Computed values

Mo3W2V2 in C2/m | GGA-PBEsol | formation energy from the elements: -0.1 eV atom⁻¹
SnBr4 in C2/c, at 8 GPa | HSE06+D3 | conduction-band effective mass: 0.42 m_e
InCuAu2 in I4/mmm | PET-OMAD-S (machine-learned potential) (remark: without LO-TO splitting) | maximum zone-center phonon frequency (no LO-TO splitting): 161 cm⁻¹
VMn3Ag3S8 in R-3m, under biaxial strain of +0.75% in the (0001) plane | GGA-PBEsol | lattice strain Δd/d0 of the (0001) planes: -0.816 %